{"compound": "diamond (carbon)", "system": "Cd_{C}", "method": "r2SCAN with HSE06 band edges", "remark": "not converged with the cell's size; the host's gap may be too narrow", "(-/2-) CTL above the VBM [eV]": 3.69, "(-/2-) CTL below the CBM [eV]": 1.61}